{"compound": "3 atomic planes of B1 TaN(111), Ta-terminated, between CsCl-type RuAl(110) electrodes", "system": "bottom/middle/top, surface cell ratio 8:12:8, ε_max = 3%, in-plane rotation of close-packed rows between adjacent crystals 7° (lower interface), 7° (upper interface)", "method": "r²SCAN", "remark": "an idealized interface", "net Q_Bader/A of the bottom RuAl [e/nm²]": -4.0, "areal Bader charge density of the TaN [e/nm²]": 7.9, "areal net Bader charge of the upper RuAl [e/nm²]": -4.0}
{"compound": "CsCl-type RuAl(110) / about 10 Å of melt-quenched Ti3SiN4 / CsCl-type RuAl(110) junction", "system": "3 small samples computed, value for the lowest in energy, bottom layer written first and top layer last, close-packed atomic rows parallel", "method": "r²SCAN", "remark": "a learned potential made the glass", "net Q_Bader/A of the bottom RuAl [e/nm²]": -3.4, "areal Bader charge density of the Ti3SiN4 [e/nm²]": 5.0, "areal net Bader charge of the upper RuAl [e/nm²]": -1.6}